Relaxed structures from a DFT study of interstitial C near the interface of SiO2 on 4H-SiC(11-20)

They can include metastable forms and reference structures, such as a clean host or a free molecule. Learned potentials proposed many of the starting structures, and made any amorphous part.

A periodic cell (C81H4O57Si106, charge -1, net moment 1 μB), relaxed in HSE06:
248
Lattice="10.6618 0 0 0 10.0772 0 0.455 0.5969 26.1351" pbc="T T T"
Si 2.793 0.166 0.635
C 2.834 2.098 0.585
C 8.122 2.1 0.566
C 6.414 9.535 0.624
Si 8.118 0.204 0.741
Si 9.815 5.332 0.722
C 4.555 7.119 0.713
C 10.041 7.201 0.747
Si 6.351 7.63 0.673
Si 1.033 2.639 0.76
Si 6.333 2.738 0.783
C 0.884 4.531 0.757
Si 4.581 5.224 0.835
C 1.073 9.503 0.759
C 6.332 4.586 0.902
Si 1.167 7.656 0.897
Si 9.023 2.729 2.15
Si 0.124 0.17 2.227
Si 5.439 0.159 2.162
Si 3.695 2.678 2.182
C 7.272 7.109 2.243
Si 9.044 7.76 2.238
C 3.661 9.632 2.217
C 9.016 9.649 2.25
C 5.456 2.04 2.273
C 0.125 2.054 2.263
C 3.64 4.555 2.293
C 9.031 4.614 2.287
Si 1.872 5.163 2.284
Si 7.265 5.22 2.317
Si 3.711 7.732 2.268
C 1.975 7.033 2.387
C 8.129 2.087 3.734
C 6.35 9.618 3.731
Si 2.793 0.177 3.756
Si 8.121 0.194 3.763
C 2.789 2.065 3.75
Si 1.009 2.681 3.793
Si 6.345 2.689 3.785
C 1.004 4.562 3.83
C 6.341 4.578 3.833
Si 4.564 5.203 3.8
Si 9.905 5.212 3.805
C 4.605 7.104 3.793
C 9.913 7.114 3.796
Si 1.029 7.72 3.827
Si 6.376 7.731 3.767
C 1.023 9.611 3.775
Si 0.126 0.17 5.308
Si 5.458 0.171 5.282
C 0.121 2.06 5.331
C 5.457 2.063 5.324
Si 3.679 2.687 5.293
Si 9.009 2.696 5.292
C 3.68 4.576 5.34
C 9.01 4.583 5.339
Si 1.908 5.205 5.338
Si 7.234 5.21 5.34
C 7.249 7.107 5.321
Si 3.695 7.727 5.313
Si 9.019 7.734 5.316
C 3.683 9.617 5.302
C 9.008 9.626 5.309
C 1.918 7.101 5.356
Si 2.792 0.171 6.836
Si 8.121 0.176 6.839
C 2.787 2.064 6.839
C 8.119 2.069 6.843
Si 6.355 7.731 6.843
C 6.345 9.619 6.835
Si 1.011 2.689 6.86
Si 6.342 2.69 6.854
C 1.016 4.577 6.876
C 6.347 4.579 6.877
Si 4.574 5.209 6.86
Si 9.904 5.212 6.859
C 4.581 7.104 6.851
C 9.91 7.108 6.858
Si 1.024 7.729 6.868
C 1.015 9.618 6.854
C 5.451 2.066 8.396
C 10.78 2.068 8.408
Si 3.673 2.688 8.373
Si 9.005 2.693 8.381
C 3.683 4.577 8.398
C 9.015 4.581 8.395
Si 1.91 5.21 8.401
Si 7.241 5.212 8.395
C 1.915 7.106 8.402
C 7.247 7.107 8.383
Si 3.69 7.728 8.374
Si 9.02 7.732 8.383
C 3.678 9.616 8.38
C 9.008 9.622 8.382
Si 5.454 10.249 8.372
Si 10.784 10.252 8.386
C 2.779 2.061 9.904
C 8.111 2.069 9.923
Si 1.005 2.692 9.947
Si 6.336 2.691 9.932
C 1.023 4.58 9.944
C 6.354 4.58 9.936
Si 4.579 5.207 9.925
Si 9.911 5.212 9.917
C 4.587 7.101 9.901
C 9.918 7.107 9.919
Si 1.027 7.733 9.927
Si 6.361 7.731 9.909
C 1.006 9.625 9.931
C 6.339 9.621 9.915
Si 2.784 10.246 9.912
Si 8.116 10.251 9.912
Si 3.659 2.684 11.43
C 7.276 7.109 11.438
Si 3.699 7.717 11.423
C 9 9.626 11.449
Si 5.435 10.256 11.446
C 5.435 2.07 11.477
C 10.764 2.084 11.511
Si 8.994 2.695 11.456
C 3.69 4.566 11.461
C 9.028 4.583 11.452
Si 1.924 5.213 11.472
Si 7.251 5.212 11.459
C 1.925 7.108 11.457
Si 9.046 7.739 11.451
C 3.671 9.607 11.452
Si 10.775 10.262 11.467
C 2.724 2.039 12.909
C 4.646 7.04 12.894
Si 6.379 7.745 12.943
C 8.076 2.052 12.989
Si 6.322 2.692 13.028
C 1.075 4.626 13.044
C 6.372 4.575 13.012
Si 4.592 5.163 12.998
Si 9.945 5.236 12.96
C 9.951 7.118 12.994
Si 1.07 7.748 13.003
C 0.992 9.625 13.003
C 6.297 9.635 12.979
Si 2.758 10.236 12.982
Si 8.076 10.232 12.977
Si 1.007 2.728 13.06
Si 3.562 2.603 14.427
Si 8.968 2.737 14.434
Si 3.855 7.689 14.389
C 9.029 4.617 14.466
Si 7.279 5.309 14.484
C 2.073 7.212 14.523
C 7.257 7.169 14.489
Si 9.017 7.706 14.513
C 3.705 9.53 14.479
C 8.98 9.562 14.457
Si 10.689 10.223 14.501
C 5.348 2.05 14.555
C 10.711 2.044 14.593
C 3.719 4.505 14.582
Si 1.987 5.333 14.587
Si 5.435 10.23 14.564
H 8.487 9.937 15.361
H 2.871 2.093 15.628
O 4.759 7.28 15.723
O 6.427 5.016 15.844
O 0.954 5.062 15.811
O 9.695 6.926 15.835
O 0.554 9.467 15.849
O 3.048 9.481 15.787
O 6.194 9.48 15.816
O 5.469 2.699 15.85
Si 10.01 5.319 15.898
O 0.315 2.436 15.985
O 8.439 2.353 15.954
Si 4.986 4.286 15.98
Si 6.294 7.836 15.958
Si 1.776 8.41 15.951
Si 9.664 2.817 16.94
O 9.594 4.437 17.202
O 1.641 7.608 17.332
O 4.368 4.609 17.419
O 6.952 7.519 17.406
O 9.638 2.093 18.344
Si 1.716 7.762 18.937
Si 7.182 8.115 18.911
Si 4.551 4.257 18.98
O 8.601 8.908 18.973
O 3.977 2.796 19.242
O 3.296 7.992 19.192
O 5.848 8.993 19.187
O 0.618 8.883 19.347
O 6.112 4.27 19.358
O 3.68 10.408 19.431
O 1.396 6.435 19.812
Si 4.363 9.019 19.82
Si 9.315 2.117 19.928
O 3.747 5.302 19.878
Si 9.833 9.203 20.011
O 7.308 7.026 20.079
Si 3.311 1.684 20.172
O 7.77 2.446 20.205
O 1.729 1.967 20.251
O 9.713 0.663 20.449
O 10.197 3.2 20.726
Si 6.842 3.674 20.679
Si 2.474 5.692 20.786
Si 1.017 2.959 21.309
O 1.776 4.379 21.388
O 7.678 4.856 21.358
O 9.735 8.4 21.395
O 4.447 8.752 21.403
Si 7.175 6.369 21.555
O 3.814 1.59 21.691
O 5.744 3.224 21.748
O 5.636 6.522 22.003
O 3.01 6.624 21.995
Si 4.367 7.448 22.367
Si 5.021 2.088 22.629
O 8.117 6.98 22.713
O 1.035 2.28 22.782
Si 9.014 8.316 22.839
O 6.045 0.912 22.951
O 8.036 9.538 23.161
O 4.347 7.975 23.883
Si 7.283 0.645 23.96
O 8.24 1.947 23.991
O 4.419 2.634 23.996
O 10.161 8.251 23.98
O 10.111 3.781 24.102
Si 0.902 3.106 24.171
O 2.246 4.002 24.321
O 7.647 4.399 24.441
O 5.693 5.633 24.611
Si 8.733 3.267 24.814
Si 3.698 3.627 25.037
C 4.682 5.139 25.331
Si 7.45 5.749 25.399
Si 3.971 8.347 25.404
Si 10.295 8.949 25.428
O 6.506 10.473 25.392
O 7.433 7.454 25.494
O 3.877 9.985 25.519
O 0.809 2.41 25.635
O 0.959 9.929 25.554
O 9.143 10.076 25.566
O 9.175 5.663 25.715
O 2.484 7.734 25.728
H 6.029 2.855 25.759
H 1.889 5.515 26.028

A periodic cell (C81H4O57Si106, charge -2), relaxed in HSE06:
248
Lattice="10.6618 0 0 0 10.0772 0 0.455 0.5969 26.1351" pbc="T T T"
Si 2.791 0.17 0.629
C 2.829 2.097 0.589
C 8.128 2.107 0.578
C 6.417 9.541 0.631
Si 8.117 0.216 0.742
Si 9.803 5.32 0.703
C 4.569 7.12 0.723
C 10.035 7.194 0.749
Si 6.36 7.633 0.68
Si 1.042 2.639 0.756
Si 6.321 2.749 0.767
C 0.879 4.53 0.754
Si 4.563 5.201 0.784
C 1.068 9.502 0.762
C 6.335 4.587 0.916
Si 1.162 7.654 0.897
Si 9.025 2.734 2.147
Si 0.123 0.175 2.224
Si 5.435 0.168 2.154
Si 3.695 2.686 2.166
Si 9.041 7.759 2.237
C 3.659 9.633 2.22
C 5.453 2.046 2.275
C 0.126 2.058 2.268
C 3.638 4.557 2.29
C 9.034 4.617 2.29
Si 1.875 5.162 2.271
Si 7.266 5.221 2.311
C 7.275 7.112 2.261
Si 3.718 7.732 2.258
C 9.016 9.65 2.253
C 1.977 7.035 2.388
Si 2.794 0.183 3.75
C 8.128 2.09 3.739
C 6.348 9.622 3.733
Si 8.119 0.198 3.759
C 2.79 2.068 3.754
Si 1.012 2.685 3.788
Si 6.343 2.696 3.776
C 1.005 4.565 3.831
C 6.342 4.582 3.839
Si 4.564 5.203 3.783
Si 9.909 5.215 3.798
C 4.606 7.106 3.797
C 9.917 7.117 3.8
Si 1.032 7.723 3.822
Si 6.376 7.735 3.767
C 1.024 9.613 3.777
Si 0.127 0.173 5.302
Si 5.458 0.175 5.276
C 0.121 2.063 5.334
C 5.457 2.066 5.326
Si 3.679 2.691 5.285
Si 9.009 2.699 5.287
C 3.683 4.58 5.339
C 9.011 4.586 5.341
Si 1.911 5.207 5.33
Si 7.235 5.213 5.335
C 7.25 7.111 5.328
Si 3.697 7.729 5.307
Si 9.02 7.737 5.312
C 3.683 9.619 5.305
C 9.008 9.628 5.311
C 1.92 7.103 5.359
Si 2.793 0.174 6.831
Si 8.121 0.178 6.834
C 2.788 2.067 6.842
C 8.119 2.072 6.846
Si 6.342 2.693 6.848
Si 6.356 7.733 6.84
C 6.346 9.622 6.837
Si 1.012 2.691 6.855
C 1.017 4.58 6.877
C 6.348 4.581 6.881
Si 4.575 5.211 6.853
Si 9.905 5.214 6.853
C 4.582 7.106 6.854
C 9.912 7.111 6.861
Si 1.025 7.732 6.863
C 1.015 9.621 6.856
C 5.451 2.068 8.398
C 10.781 2.071 8.41
Si 3.674 2.69 8.368
Si 9.006 2.695 8.377
C 3.684 4.579 8.399
C 9.016 4.584 8.396
Si 1.911 5.211 8.396
Si 7.241 5.214 8.392
C 1.916 7.108 8.404
C 7.248 7.109 8.387
Si 3.692 7.73 8.371
Si 9.021 7.734 8.38
C 3.679 9.618 8.382
C 9.009 9.624 8.384
Si 5.454 10.252 8.368
Si 10.785 10.254 8.382
C 2.779 2.063 9.906
C 8.112 2.07 9.925
Si 1.006 2.694 9.943
Si 6.336 2.692 9.93
C 1.024 4.582 9.945
C 6.355 4.581 9.938
Si 4.579 5.208 9.921
Si 9.912 5.214 9.914
C 4.588 7.103 9.903
C 9.919 7.109 9.921
Si 1.028 7.734 9.924
Si 6.362 7.733 9.907
C 1.007 9.627 9.932
C 6.34 9.623 9.917
Si 2.785 10.248 9.909
Si 8.117 10.253 9.909
Si 3.659 2.684 11.428
C 7.277 7.11 11.44
Si 3.7 7.718 11.422
Si 9.047 7.74 11.449
Si 5.435 10.257 11.444
C 5.435 2.071 11.479
C 10.764 2.085 11.513
Si 8.994 2.696 11.454
C 3.69 4.567 11.462
C 9.029 4.584 11.453
Si 1.924 5.214 11.469
Si 7.252 5.213 11.457
C 1.926 7.109 11.458
C 3.671 9.608 11.454
C 9 9.627 11.45
Si 10.775 10.263 11.465
C 2.724 2.04 12.911
C 4.647 7.041 12.895
Si 6.379 7.745 12.943
C 8.076 2.052 12.99
Si 6.322 2.692 13.027
C 1.075 4.626 13.044
C 6.373 4.575 13.013
Si 4.592 5.164 12.998
Si 9.945 5.236 12.958
C 9.951 7.118 12.995
Si 1.071 7.749 13.002
C 0.992 9.626 13.003
C 6.297 9.635 12.98
Si 2.758 10.237 12.981
Si 8.077 10.232 12.976
Si 1.007 2.728 13.059
Si 3.563 2.603 14.426
Si 8.968 2.738 14.434
Si 3.856 7.689 14.389
C 9.029 4.617 14.466
Si 7.278 5.308 14.484
C 2.073 7.212 14.522
C 7.257 7.168 14.49
Si 9.016 7.705 14.512
C 3.704 9.53 14.48
C 8.98 9.562 14.457
Si 10.689 10.222 14.5
C 5.349 2.049 14.555
C 10.711 2.044 14.594
C 3.72 4.504 14.583
Si 1.987 5.332 14.586
Si 5.435 10.228 14.563
H 8.488 9.936 15.362
H 2.874 2.094 15.629
O 4.759 7.28 15.724
O 6.426 5.014 15.844
O 0.953 5.061 15.81
O 9.695 6.925 15.834
O 0.554 9.468 15.847
O 3.048 9.48 15.788
O 6.194 9.479 15.816
O 5.47 2.696 15.85
Si 10.01 5.318 15.897
O 0.314 2.435 15.987
O 8.439 2.353 15.954
Si 4.986 4.284 15.984
Si 6.295 7.834 15.962
Si 1.775 8.409 15.952
Si 9.663 2.815 16.943
O 9.594 4.437 17.201
O 1.633 7.602 17.328
O 4.366 4.6 17.421
O 6.953 7.511 17.406
O 9.635 2.091 18.344
Si 1.713 7.749 18.938
Si 7.173 8.107 18.918
Si 4.55 4.243 18.985
O 8.598 8.891 18.975
O 3.972 2.781 19.237
O 3.294 7.983 19.177
O 5.841 8.994 19.165
O 6.114 4.255 19.348
O 0.611 8.865 19.348
O 3.671 10.396 19.428
O 1.397 6.415 19.798
Si 4.36 9.008 19.817
Si 9.315 2.11 19.934
O 3.746 5.291 19.876
Si 9.828 9.186 20.019
O 7.283 7.024 20.088
Si 3.315 1.671 20.18
O 7.771 2.443 20.204
O 1.733 1.953 20.258
O 9.71 0.65 20.44
O 10.204 3.188 20.724
Si 6.838 3.668 20.683
Si 2.473 5.679 20.788
Si 1.02 2.942 21.325
O 7.674 4.855 21.35
O 1.776 4.364 21.381
O 9.728 8.386 21.401
O 4.458 8.727 21.389
Si 7.155 6.362 21.571
O 3.831 1.57 21.689
O 5.73 3.223 21.735
O 5.613 6.494 22
O 2.995 6.628 21.982
Si 4.357 7.436 22.382
Si 5.021 2.091 22.647
O 8.101 6.983 22.714
O 1.032 2.261 22.788
O 6.065 0.927 22.949
Si 9.005 8.313 22.852
O 8.039 9.546 23.151
O 4.312 8.018 23.864
Si 7.294 0.651 23.971
O 8.261 1.942 24.009
O 4.41 2.636 23.995
O 10.158 8.251 23.982
O 10.116 3.77 24.089
Si 0.911 3.097 24.184
O 2.254 3.973 24.323
O 7.615 4.37 24.45
O 5.764 5.853 24.682
Si 8.738 3.282 24.829
Si 3.758 3.698 25.044
C 4.648 5.188 25.318
Si 7.378 5.754 25.382
Si 3.974 8.319 25.414
Si 10.285 8.944 25.438
O 6.509 10.451 25.39
O 7.512 7.481 25.537
O 3.876 9.968 25.532
O 0.792 2.406 25.648
O 0.948 9.927 25.559
O 9.138 10.076 25.571
O 9.169 5.623 25.699
O 2.472 7.741 25.731
H 6.063 2.776 25.762
H 1.906 5.504 26.033

A periodic cell (C81H4O57Si106, charge -2), relaxed in HSE06:
248
Lattice="10.6618 0 0 0 10.0772 0 0.455 0.5969 26.1351" pbc="T T T"
C 8.108 2.109 0.546
Si 2.822 0.136 0.61
C 2.839 2.101 0.568
C 6.418 9.524 0.62
Si 8.116 0.21 0.726
Si 4.589 5.215 0.717
C 4.566 7.101 0.682
Si 6.325 7.619 0.675
Si 1.046 2.639 0.754
Si 6.332 2.743 0.786
C 0.932 4.528 0.785
Si 9.935 5.356 0.793
C 10.054 7.226 0.767
C 1.076 9.532 0.775
C 6.38 4.59 0.893
Si 1.191 7.687 0.891
Si 9.033 2.735 2.135
Si 0.131 0.181 2.228
Si 5.442 0.15 2.159
Si 3.698 2.675 2.162
C 7.282 7.112 2.243
Si 3.736 7.723 2.224
Si 9.051 7.773 2.242
C 3.676 9.627 2.229
C 9.018 9.662 2.246
C 5.463 2.035 2.27
C 0.128 2.062 2.266
C 3.706 4.544 2.267
C 9.053 4.624 2.295
Si 1.939 5.161 2.267
Si 7.279 5.226 2.339
C 1.998 7.035 2.377
Si 2.807 0.172 3.749
C 2.799 2.06 3.747
C 8.138 2.09 3.729
C 6.361 9.616 3.735
Si 8.128 0.197 3.758
Si 1.023 2.684 3.785
Si 6.353 2.685 3.777
C 1.037 4.566 3.824
C 6.361 4.573 3.842
Si 4.588 5.197 3.779
Si 9.935 5.214 3.809
C 4.617 7.099 3.784
C 9.929 7.116 3.798
Si 1.051 7.718 3.815
Si 6.382 7.73 3.764
C 1.033 9.61 3.776
Si 0.139 0.166 5.302
Si 5.467 0.165 5.278
C 0.133 2.058 5.328
C 5.467 2.057 5.322
Si 3.689 2.683 5.281
Si 9.023 2.692 5.284
C 3.699 4.572 5.333
C 9.03 4.579 5.34
Si 1.928 5.201 5.332
Si 7.253 5.206 5.339
C 7.263 7.103 5.321
Si 3.71 7.721 5.299
Si 9.033 7.731 5.313
C 3.693 9.611 5.305
C 9.019 9.623 5.307
C 1.932 7.097 5.354
Si 2.804 0.163 6.832
Si 8.131 0.168 6.833
C 2.799 2.057 6.836
C 8.129 2.062 6.839
Si 6.352 2.682 6.848
C 4.593 7.096 6.848
Si 6.366 7.722 6.839
C 6.356 9.611 6.836
Si 1.023 2.681 6.853
C 1.031 4.57 6.875
C 6.361 4.57 6.878
Si 4.587 5.2 6.851
Si 9.92 5.204 6.857
C 9.923 7.101 6.859
Si 1.037 7.722 6.861
C 1.025 9.611 6.854
C 5.46 2.054 8.394
C 10.79 2.058 8.405
Si 3.683 2.677 8.367
Si 9.015 2.682 8.375
C 3.696 4.566 8.396
C 9.027 4.57 8.394
Si 1.922 5.198 8.397
Si 7.252 5.2 8.393
C 1.926 7.095 8.401
C 7.256 7.096 8.384
Si 3.701 7.716 8.37
Si 9.03 7.721 8.38
C 3.688 9.605 8.381
C 9.017 9.611 8.381
Si 5.463 10.237 8.369
Si 10.794 10.241 8.382
C 2.787 2.046 9.902
C 8.119 2.054 9.918
Si 1.014 2.678 9.943
Si 6.343 2.675 9.93
C 1.032 4.566 9.941
C 6.363 4.565 9.936
Si 4.587 5.192 9.923
Si 9.92 5.198 9.915
C 4.595 7.086 9.902
C 9.927 7.093 9.919
Si 1.036 7.718 9.924
Si 6.369 7.716 9.909
C 1.014 9.611 9.929
C 6.347 9.606 9.917
Si 2.792 10.231 9.911
Si 8.124 10.236 9.908
Si 3.665 2.664 11.428
Si 9.001 2.677 11.45
C 9.035 4.565 11.449
C 7.282 7.09 11.441
Si 3.706 7.698 11.424
Si 9.052 7.721 11.449
C 9.006 9.608 11.447
Si 5.441 10.236 11.448
C 5.441 2.051 11.476
C 10.771 2.066 11.508
C 3.697 4.547 11.461
Si 1.931 5.195 11.47
Si 7.258 5.193 11.459
C 1.932 7.089 11.455
C 3.677 9.588 11.455
Si 10.782 10.244 11.464
C 2.73 2.017 12.909
C 4.65 7.018 12.896
Si 6.383 7.721 12.95
C 8.08 2.03 12.979
Si 6.326 2.667 13.028
C 1.08 4.604 13.041
C 6.377 4.552 13.012
Si 4.597 5.14 13.003
Si 9.95 5.216 12.957
C 9.955 7.098 12.992
Si 1.075 7.726 13.002
C 0.996 9.603 13
C 6.3 9.611 12.982
Si 2.763 10.213 12.987
Si 8.08 10.21 12.975
Si 1.012 2.706 13.058
Si 3.569 2.575 14.427
Si 8.971 2.717 14.42
Si 3.857 7.661 14.395
C 9.033 4.595 14.46
Si 7.279 5.282 14.488
C 7.258 7.14 14.496
C 2.075 7.183 14.518
Si 9.016 7.681 14.513
C 3.705 9.501 14.489
C 8.982 9.538 14.454
Si 10.692 10.198 14.498
C 5.355 2.018 14.556
C 10.711 2.02 14.588
C 3.724 4.476 14.587
Si 1.991 5.305 14.586
Si 5.44 10.195 14.575
H 8.49 9.913 15.359
H 2.875 2.06 15.624
O 4.759 7.242 15.724
O 0.954 5.027 15.805
O 6.424 4.978 15.845
O 9.7 6.9 15.828
O 0.558 9.443 15.841
O 3.047 9.439 15.796
O 6.198 9.438 15.823
O 8.425 2.333 15.93
O 5.468 2.661 15.853
Si 10.013 5.293 15.895
O 0.301 2.41 15.983
Si 4.984 4.248 15.999
Si 6.295 7.793 15.983
Si 1.766 8.369 15.957
Si 9.642 2.791 16.93
O 9.586 4.412 17.193
O 1.578 7.542 17.313
O 4.359 4.536 17.437
O 6.947 7.438 17.421
O 9.577 2.055 18.32
Si 1.724 7.723 18.923
Si 7.14 8.047 18.944
Si 4.524 4.179 19.009
O 3.302 7.993 19.044
O 8.602 8.763 18.996
O 5.846 8.999 19.095
O 3.948 2.711 19.257
O 0.615 8.841 19.329
O 6.09 4.206 19.371
O 3.717 10.312 19.659
O 1.427 6.422 19.837
Si 4.402 8.876 19.845
Si 9.273 2.072 19.911
O 3.735 5.241 19.896
Si 9.834 9.142 20.004
Si 3.287 1.63 20.246
O 7.739 2.406 20.221
O 7.14 7.011 20.169
O 1.694 1.883 20.251
O 9.667 0.61 20.395
O 10.172 3.151 20.684
Si 6.827 3.645 20.706
Si 2.475 5.643 20.83
Si 0.981 2.894 21.297
O 1.736 4.311 21.348
O 4.611 8.303 21.286
O 7.684 4.832 21.356
O 9.765 8.403 21.421
Si 7.129 6.323 21.651
O 3.708 1.695 21.786
O 5.738 3.206 21.782
O 2.989 6.507 22.071
O 5.681 6.325 22.331
Si 4.357 7.273 22.621
Si 4.96 2.123 22.694
O 8.154 6.98 22.715
O 0.929 2.225 22.772
Si 9.009 8.334 22.846
O 5.951 0.896 22.954
O 8.018 9.559 23.159
O 4.234 8.556 23.634
Si 7.195 0.639 23.941
O 8.075 2.005 23.965
O 10.013 3.736 24.049
O 10.148 8.271 23.996
O 4.417 2.712 24.058
Si 0.823 3.08 24.152
O 2.16 3.964 24.247
O 7.594 4.545 24.484
O 4.184 6.507 24.466
Si 8.634 3.287 24.779
Si 3.625 3.752 25.034
Si 3.951 8.171 25.221
C 4.298 5.358 25.316
Si 10.314 8.975 25.436
O 6.492 10.47 25.402
O 7.457 7.398 25.5
Si 7.756 5.773 25.559
O 3.885 9.882 25.595
O 0.949 9.979 25.575
O 9.144 10.093 25.552
O 0.741 2.453 25.65
O 9.378 5.639 25.709
O 2.406 7.757 25.703
H 6.005 2.927 25.752
H 1.964 5.506 26.068

A periodic cell (C80H4O57Si106), relaxed in r2SCAN:
247
Lattice="10.6618 0 0 0 10.0772 0 0.455 0.5969 26.1351" pbc="T T T"
Si 2.786 0.174 0.613
C 2.787 2.099 0.569
Si 6.511 2.845 0.639
C 8.204 2.017 0.665
Si 4.558 5.215 0.711
Si 9.853 5.335 0.731
C 4.551 7.107 0.668
C 10.047 7.197 0.743
Si 6.33 7.706 0.735
C 6.397 9.566 0.677
Si 8.125 0.156 0.827
Si 0.993 2.639 0.77
C 0.888 4.535 0.764
C 6.344 4.689 0.78
C 1.074 9.512 0.758
Si 1.17 7.665 0.883
Si 5.437 0.204 2.149
C 5.479 2.101 2.08
Si 3.695 2.701 2.138
Si 0.136 0.17 2.243
Si 9.061 2.713 2.189
C 3.667 4.578 2.223
C 3.667 9.648 2.192
C 0.147 2.054 2.287
C 9.012 4.617 2.255
Si 1.887 5.177 2.274
Si 7.243 5.26 2.296
C 7.273 7.14 2.258
Si 3.712 7.737 2.252
Si 9.06 7.757 2.256
C 9.04 9.628 2.295
C 1.979 7.046 2.372
Si 2.806 0.187 3.749
C 2.821 2.079 3.723
C 8.137 2.095 3.734
Si 6.358 2.709 3.712
C 6.348 9.653 3.722
Si 8.13 0.201 3.786
Si 1.037 2.691 3.798
C 1.017 4.571 3.814
C 6.342 4.593 3.791
Si 4.568 5.221 3.769
Si 9.909 5.216 3.795
C 4.609 7.122 3.775
C 9.924 7.111 3.797
Si 1.04 7.728 3.829
Si 6.375 7.762 3.779
C 1.038 9.618 3.778
Si 0.138 0.18 5.316
Si 5.464 0.19 5.28
C 0.136 2.072 5.325
C 5.47 2.083 5.266
Si 3.693 2.704 5.278
Si 9.018 2.706 5.298
C 3.688 4.593 5.31
C 9.015 4.592 5.324
Si 1.913 5.218 5.335
Si 7.238 5.224 5.323
C 7.252 7.124 5.316
Si 3.7 7.742 5.311
Si 9.027 7.743 5.323
C 3.692 9.631 5.293
C 9.017 9.635 5.318
C 1.925 7.112 5.352
Si 2.802 0.185 6.837
Si 8.13 0.187 6.85
C 2.802 2.08 6.824
C 8.129 2.081 6.839
Si 6.353 2.705 6.83
Si 4.579 5.223 6.849
C 4.586 7.118 6.844
Si 6.36 7.746 6.847
C 6.352 9.636 6.83
Si 1.022 2.701 6.862
C 1.024 4.589 6.869
C 6.354 4.593 6.856
Si 9.91 5.224 6.858
C 9.916 7.119 6.858
Si 1.031 7.742 6.872
C 1.024 9.63 6.856
C 5.462 2.081 8.375
C 10.791 2.082 8.405
Si 3.683 2.703 8.369
Si 9.014 2.707 8.385
C 3.691 4.591 8.387
C 9.022 4.594 8.39
Si 1.916 5.223 8.403
Si 7.246 5.225 8.391
C 1.921 7.119 8.403
C 7.251 7.121 8.382
Si 3.696 7.742 8.378
Si 9.026 7.745 8.391
C 3.686 9.63 8.378
C 9.016 9.634 8.387
Si 5.462 10.264 8.374
Si 10.793 10.265 8.395
C 2.79 2.075 9.901
C 8.121 2.082 9.922
Si 6.345 2.704 9.928
C 1.03 4.594 9.944
C 6.36 4.593 9.931
Si 4.585 5.221 9.925
Si 9.917 5.226 9.922
C 4.592 7.115 9.903
C 9.923 7.121 9.924
Si 1.033 7.746 9.936
Si 6.366 7.745 9.916
C 1.014 9.638 9.936
C 6.346 9.636 9.917
Si 2.793 10.26 9.918
Si 8.124 10.264 9.922
Si 1.015 2.706 9.951
Si 3.668 2.697 11.434
C 7.28 7.122 11.444
Si 3.705 7.73 11.433
C 5.445 2.085 11.475
C 10.774 2.098 11.514
Si 9.003 2.709 11.461
C 3.697 4.58 11.463
C 9.035 4.597 11.456
Si 1.93 5.227 11.481
Si 7.257 5.225 11.464
C 1.93 7.121 11.465
Si 9.051 7.753 11.462
C 3.678 9.62 11.458
C 9.008 9.639 11.458
Si 5.443 10.269 11.456
Si 10.783 10.275 11.479
C 2.736 2.053 12.916
C 4.649 7.054 12.906
C 8.083 2.066 12.99
Si 6.33 2.707 13.035
C 6.378 4.589 13.021
Si 4.597 5.177 13.008
Si 9.95 5.25 12.972
C 9.954 7.133 13.007
Si 1.074 7.762 13.018
Si 6.384 7.757 12.955
C 0.999 9.638 13.016
C 6.305 9.648 12.989
Si 8.084 10.245 12.991
Si 2.765 10.25 12.994
Si 1.018 2.743 13.067
C 1.081 4.64 13.054
Si 3.566 2.612 14.442
Si 8.97 2.752 14.435
Si 3.859 7.698 14.407
C 9.036 4.631 14.478
Si 7.285 5.319 14.5
C 2.075 7.224 14.541
C 7.262 7.179 14.501
Si 9.021 7.721 14.531
C 3.72 9.54 14.485
C 8.987 9.577 14.473
Si 10.697 10.235 14.52
C 5.355 2.057 14.563
C 10.714 2.054 14.591
C 3.724 4.516 14.595
Si 1.991 5.343 14.607
Si 5.448 10.241 14.581
H 8.495 9.954 15.378
H 2.867 2.097 15.635
O 4.764 7.284 15.744
O 0.958 5.069 15.835
O 3.06 9.497 15.813
O 6.201 9.49 15.838
O 8.426 2.363 15.949
O 5.472 2.708 15.879
O 6.433 5.026 15.866
Si 10.012 5.331 15.919
O 9.702 6.942 15.857
O 0.56 9.484 15.873
O 0.316 2.448 16.003
Si 4.988 4.298 15.996
Si 6.301 7.843 15.973
Si 1.784 8.424 15.97
Si 9.651 2.824 16.938
O 9.585 4.444 17.22
O 4.352 4.615 17.433
O 6.97 7.519 17.419
O 1.663 7.623 17.358
O 9.607 2.074 18.331
Si 7.206 8.136 18.911
Si 4.538 4.313 19.001
Si 1.748 7.845 18.954
O 8.634 8.914 18.986
O 3.323 8.114 19.204
O 5.897 9.054 19.177
O 0.653 8.978 19.342
O 3.893 2.904 19.365
O 6.106 4.276 19.361
O 3.798 10.506 19.608
Si 9.297 2.148 19.91
O 3.797 5.43 19.878
O 1.428 6.539 19.868
Si 4.436 9.071 19.861
Si 9.865 9.268 20.006
O 7.27 7.042 20.092
O 7.741 2.422 20.208
Si 3.292 1.758 20.298
O 1.691 1.944 20.325
O 9.716 0.717 20.475
O 10.174 3.282 20.653
Si 6.839 3.667 20.671
Si 2.507 5.748 20.794
Si 0.971 3.025 21.288
O 1.799 4.412 21.345
O 7.722 4.824 21.342
O 9.783 8.485 21.404
O 4.585 8.701 21.427
Si 7.236 6.342 21.547
O 5.76 3.267 21.785
O 3.726 1.74 21.853
O 3.07 6.618 22.047
O 5.728 6.441 22.142
Si 4.452 7.408 22.389
O 8.275 6.912 22.635
Si 4.991 2.215 22.724
O 0.889 2.419 22.792
Si 9.02 8.322 22.808
O 5.961 0.987 23.05
O 7.849 9.373 23.161
O 8.409 1.68 23.888
O 4.45 7.913 23.921
Si 7.229 0.559 23.953
O 10.142 8.298 23.975
O 4.45 2.903 24.067
Si 0.731 3.2 24.191
O 9.843 3.74 24.173
H 7.126 5.587 24.179
O 2.122 4.079 24.35
Si 8.622 2.918 24.909
O 7.028 3.402 25.083
Si 3.552 3.705 25.114
Si 7.678 6.027 25.438
Si 3.972 8.371 25.385
Si 10.291 8.959 25.433
O 6.502 10.555 25.442
O 4.285 5.107 25.534
O 0.948 9.953 25.536
O 3.872 10.011 25.477
O 0.724 2.459 25.637
O 9.261 5.665 25.632
O 7.528 7.663 25.552
O 9.119 10.042 25.637
O 2.485 7.751 25.701
H 1.878 5.53 26.035
